Computed values

| Compound | System | Method | Shortest C–Ti distance between the molecule and the surface (C in the molecule, Ti in the surface) [angstrom] | Height of the precursor Ru atom above the topmost heavy atom of the undisturbed layer [angstrom] | net Bader charge of the adsorbed molecule [e] |
|---|---|---|---|---|---|
| TiN(100) (clean surface) | bis(ethylcyclopentadienyl)ruthenium adsorbed on a full inhibitor layer of chlorotrimethylsilane (bound by SiMe3Cl → SiC3H9* + Cl*; 2.2 per nm²), less one molecule per cell,, 1.78 nm² cell | r²SCAN+rVV10 | 2.75 | 0.4 | 0.03 |